Relaxed structures from a DFT study of the reaction Rh(CH2CHCH2)(CO)2* → Rh(CH2CCH2)(CO)2* + H* on Si-terminated MnP-type RhSi(011) (axes b < a < c) precovered with 7.6 Cl per nm²

They can include metastable forms and reference structures, such as a clean host or a free molecule. Learned potentials proposed many of the starting structures, and made any amorphous part.

A slab (Cl12Rh48Si48), relaxed in rev-vdW-DF2 with the first 48 atoms held:
108
Lattice="13.2151 0 0 -5.5688 11.9845 0 0 0 25" pbc="T T F"
Si 12.645 1.027 6
Si 5.431 1.414 6
Si 7.949 4.023 6
Si 0.735 4.41 6
Si 3.253 7.019 6
Si 9.255 7.406 6
Si -1.443 10.016 6
Si 4.559 10.403 6
Rh 10.353 0.718 6.726
Rh 1.421 2.201 6.726
Rh 5.657 3.714 6.726
Rh 9.94 5.197 6.726
Rh 0.961 6.71 6.726
Rh 5.244 8.194 6.726
Rh -3.735 9.707 6.726
Rh 0.548 11.19 6.726
Rh 3.475 0.243 6.992
Rh 7.711 1.756 6.992
Rh -1.221 3.239 6.992
Rh 3.015 4.752 6.992
Rh 7.298 6.235 6.992
Rh -1.681 7.748 6.992
Rh 2.602 9.231 6.992
Rh 6.838 10.744 6.992
Si 3.701 2.543 7.718
Si 9.702 2.93 7.718
Si -0.995 5.539 7.718
Si 5.006 5.926 7.718
Si 7.524 8.535 7.718
Si 0.31 8.922 7.718
Si 2.828 11.531 7.718
Si -4.386 11.918 7.718
Si 0.161 2.173 8.795
Si 6.162 2.559 8.795
Si 8.68 5.169 8.795
Si 1.466 5.556 8.795
Si 3.984 8.165 8.795
Si -3.23 8.552 8.795
Si -0.712 11.161 8.795
Si 5.289 11.548 8.795
Rh 6.848 0.35 9.521
Rh 11.084 1.863 9.521
Rh 2.152 3.346 9.521
Rh 6.388 4.859 9.521
Rh -2.544 6.343 9.521
Rh 1.692 7.856 9.521
Rh 5.975 9.339 9.521
Rh -3.004 10.852 9.521
Rh 8.451 2.953 9.749
Rh 3.366 10.391 9.729
Rh 7.577 11.94 9.735
Rh 4.225 1.395 9.759
Rh -0.463 4.405 9.791
Rh 3.743 5.906 9.756
Rh 8.061 7.398 9.796
Rh -0.951 8.931 9.8
Si 9.093 0.728 10.485
Si 1.949 1.075 10.499
Si 4.4 3.712 10.518
Si 10.467 4.064 10.518
Si -0.298 6.723 10.495
Si 5.774 7.064 10.52
Si 8.229 9.721 10.483
Si 1.086 10.091 10.48
Si 5.671 0.46 11.646
Si 11.619 0.765 11.647
Si 0.958 3.406 11.601
Si 9.495 6.405 11.61
Si 2.334 6.829 11.605
Si -2.467 9.793 11.613
Si 6.955 3.79 11.655
Si 4.777 9.41 11.708
Rh 7.689 1.578 12.217
Rh 2.434 9.167 12.215
Rh 6.826 10.55 12.184
Rh 3.347 0.124 12.271
Rh -1.344 3.081 12.284
Rh 2.941 4.611 12.316
Rh 7.196 6.107 12.334
Rh 0.306 5.593 12.448
Rh -1.75 7.579 12.364
Rh 4.119 11.611 12.437
Rh 0.688 1.143 12.473
Rh 4.993 2.649 12.468
Rh 9.238 4.145 12.51
Rh 4.551 7.124 12.462
Rh 8.838 8.618 12.508
Rh -0.201 10.157 12.473
Si 0.558 7.968 13.015
Si 9.793 1.923 13.337
Si 2.745 2.268 13.292
Si 5.175 4.927 13.317
Si -1.906 5.226 13.346
Si 6.525 8.355 13.296
Si 1.864 11.323 13.286
Si -4.332 10.959 13.356
Cl -0.469 2.129 14.381
Cl 8.069 5.148 14.417
Cl 1.736 5.184 14.41
Cl -3.025 7.987 14.431
Cl -1.344 11.179 14.38
Cl 6.173 8.507 15.328
Cl 9.725 1.869 15.401
Cl 2.859 2.208 15.351
Cl 5.032 4.995 15.38
Cl -1.804 5.165 15.411
Cl -4.438 10.986 15.416
Cl 1.89 11.236 15.355
